According to HSE06 on r2SCAN geometries, a Ga atom (bonded to 4 O at 1.83 to 1.93 Å) in a-InGaZnO4 (non-defective cell, melt-quench realization 8) (remark: such values missed their lab check; a learned potential made the glass) has a ⁷¹Ga quadrupolar coupling constant C_Q of 22.3 MHz.